wurtzite GaN (P63mc), Sc on Ga's site next to a vacancy of N, charge +2, spin 1/2, about Cs symmetry, nucleus: Ga with 4 N at 1.93 to 2.00 Å, 5.52 Å from the atom with the most spin, mean of 2 alike | DD-PBE0 on HSE06 geometries | nuclear quadrupole coupling constant (NQCC) of gallium-69: 15.2 MHz | local spin population from Voronoi analysis: 0.005 electrons